Computed values

Task: estimate the MACE-MPA-0 (machine-learned potential) result for TaHfInC [No. 164].
Answer: enthalpy of formation -0.6 eV/atom

Q: What does HSE06 hybrid DFT give for SrZn2P2 [No. 139]?
A: The enthalpy of formation is -0.7 eV/atom.